We ran SevenNet-0 (machine-learned potential) on As substituting for Sn in 4H-SnS2 (space group P63mc) (1 in 8) (remark: doubtful: it includes the strain energy of another functional's geometry) and found that its substitutional energy is 1.26 eV.
We ran HSE on monoclinic UCrO4 (001) (space group P21/c) (5.3 Å thick film) and found that its max. atomic spin moment m_s is 2.337 Bohr magnetons.
We ran LDA on rhombohedral ordered Cd0.2Hg0.6Zn0.2Te (11-20) (space group R3m) (9.1 Å thick film) and found that its calculated band gap is 1.04 eV.
When a S-on-F substitution (3-fold site) in trigonal Na2ThF6 (space group P321) (sublattice concentration 1/18) is calculated with HSE, the substitutional energy is 5.69 eV.